Simulation summary

## In$_{2}$MoO$_{6}$ (P4$_{2}$/mnm)
strained cells' stresses (r²SCAN) results
AMSET input longitudinal modulus: 288 GPa

## 2H-BaNiO3 (P63/mmc)
strained cells' stresses (r²SCAN+U) results
AMSET input longitudinal modulus: 138 GPa

## Mg$_{2}$Mo$_{3}$O$_{8}$ (P6$_{3}$mc)
strained cells' stresses (r²SCAN+U) results
AMSET input longitudinal modulus: 291 GPa

## CsLaTe$_{2}$ (R-3m)
strained cells' stresses (r²SCAN+rVV10) results
AMSET input longitudinal modulus: 48 GPa

## Se$_{5}$Th$_{2}$ (Pbcn)
strained cells' stresses (r²SCAN+rVV10) results
AMSET input longitudinal modulus: 150 GPa

## AgAlSSe (Cc)
strained cells' stresses (r²SCAN+rVV10) results
AMSET input longitudinal modulus: 87 GPa

## Bi$_{3}$S$_{6}$Sc (R-3)
strained cells' stresses (r²SCAN) results
AMSET input longitudinal modulus: 71 GPa

## BiSe$_{2}$Tl (R-3m)
strained cells' stresses (r²SCAN+rVV10) results
AMSET input longitudinal modulus: 73 GPa

## AgAs$_{2}$Ga$_{3}$Se$_{2}$ (P-4m2)
strained cells' stresses (r²SCAN) results
AMSET input longitudinal modulus: 102 GPa

## AuNa$_{2}$P (Cmcm)
strained cells' stresses (r²SCAN) results
AMSET input longitudinal modulus: 59 GPa

## Cd3Zn2TeSe4 (Imm2)
strained cells' stresses (r²SCAN+rVV10) results
AMSET input longitudinal modulus: 80 GPa

## GeS$_{6}$Si$_{2}$ (C2/c)
strained cells' stresses (r²SCAN+rVV10) results
AMSET input longitudinal modulus: 61 GPa